orthorhombic BaGdCuSeS2 (Cmcm) by r2SCAN+rVV10 shifted to the HSE06 gap => long-wavelength refractive index 2.48, high-frequency dielectric constant 6.13, n(589 nm) 2.65, birefringence Δn at long wavelengths 0.089, refractive-index anisotropy at 589 nm 0.111, photon energy at which the direct absorption coefficient reaches 1 μm⁻¹ 2.60 eV
Zr3InN (R-3c) by r2SCAN => average net Bader charge per Zr atom 1.18 e, average net Bader charge per In atom -1.50 e, average net Bader charge per N atom -2.04 e